Calculated properties

We ran r2SCAN with semicore states on a Zn atom (bonded to 4 O at 2.03 to 2.06 Å) in amorphous In-Zn oxide (In:Zn = 1:2) (defect-free, quenched sample 7) (remark: such values missed their lab check; a learned potential made the glass) and found that its QCC C_Q for Zn-67 is 33.4 MHz.
We ran r²SCAN on a Zn atom (bonded to 4 O; 3.91 Å from the defect) at interstitial H (charge +1; as a hydroxyl; nearest metals Zn at 2.3 Å, Zn at 2.3 Å, Zn at 2.6 Å, Zn at 2.6 Å and Zn at 2.7 Å) in amorphous In-Zn mixed oxide with a molar In-to-Zn ratio of 1:5 (remark: such values missed their lab check; a learned potential made the glass) and found that its QCC C_Q for Zn-67 is -12.5 MHz and its quadrupole asymmetry parameter η is 0.21.